{"formula": "Sc2Zn", "sg": "I4/mmm", "xc": "TPSS", "electronic DOS in a window of about ±0.2 eV centered on the Fermi energy [states/eV per atom]": 1.351, "Fermi velocity averaged over the Fermi surface [10⁵ m/s]": 1.896}
{"formula": "Ga5PAsSb3", "sg": "R3m", "xc": "SevenNet-0 (machine-learned potential)", "bulk modulus K [GPa]": 43}
{"formula": "InSiTe3", "sg": "P-31m", "case": "+2.4% biaxial strain in the (0001) plane, other dimensions held", "xc": "HSE03", "theoretical minimum vertical band gap [eV]": 1.164}
{"formula": "CuInBi", "sg": "P63mc", "xc": "r²SCAN", "remark": "without LO-TO splitting", "highest phonon wavenumber at q = 0 (without LO–TO splitting) [cm-1]": 151}